Task: estimate the HSE06 result for a C vacancy near the SiO2/4H-SiC(1-100) interface (distance to interface 2: 1.2 Å, within 4H-SiC, site coordination: 4 Si) (remark: one site in one model; shallow levels aren't counted; the carrier is trapped on other atoms nearby; involves a charge that breaks a bond of the interface's own).
Answer: stable charge state at the VBM of 4H-SiC 2 e and thermodynamically stable charge state with the Fermi level at the 4H-SiC CBM -2 e

Task: estimate the TASK result for a C dangling bond (backed by three Si) with added OH near the interface of Al2O3 on 4H-SiC(0001) (1.0 Å into the 4H-SiC from interface 2, the C face, (000-1), of 4H-SiC against Al2O3) (remark: one site in one model; shallow levels aren't counted; a lower structure may be missing; includes a wider rearrangement of the stack; involves a charge that breaks a bond of the interface's own; the carrier is trapped on other atoms nearby; its depth differs with its charge).
Answer: stable charge state at the VBM of 4H-SiC 0.00 e and thermodynamically stable charge state with the Fermi level at the 4H-SiC CBM -2 e